Calculated properties

| crystal | space group | functional | C_abs/V of a small sphere in water (400–700 nm) [μm²/μm³] | C_abs/V of a small sphere in water (700–1350 nm) [μm²/μm³] |
|---|---|---|---|---|
| Ni1 Si1 Zr1 | P2_1/m | r²SCAN | 12 | 3.8 |
| Sc2ZrGaN | P4/mmm | r²SCAN | 12 | 3.9 |
| Ru7 Ta1 | P-6m2 | r²SCAN | 7.6 | 2.6 |
| Cu4 Si4 Y3 | Immm | r²SCAN | 19 | 7.2 |
| Al2 C2 Th3 | I4/mmm | r²SCAN | 16 | 4.0 |
| Ga2 V2 Zr1 | I4/mmm | r²SCAN | 13 | 4.6 |
| Mg3IrAg | Cmcm | r²SCAN | 21 | 4.3 |
| LaRu2SnP | P4/nmm | r²SCAN | 17 | 4.6 |
| Au3 Cu1 Pd4 | I4/mmm | r²SCAN | 20 | 4.9 |
| Al2 Fe1 Mn1 | P4/mmm | r²SCAN | 13 | 4.6 |
| Ca1 Ga10 Mg2 | Fmmm | r²SCAN | 6.0 | 2.0 |
| WRh4Pt4 | P1 | r²SCAN | 7.9 | 2.1 |
| Ba1 In1 Ru1 Zn2 | P4/mmm | r²SCAN | 15 | 10 |
| As1 La1 Rh3 | I4mm | r²SCAN | 14 | 4.2 |
| In1 La1 Pd1 Rh1 | P-6m2 | r²SCAN | 20 | 6.4 |
| Cr1 Mn1 O6 Sr2 | Fm-3m | r²SCAN+U | 9.2 | 1.9 |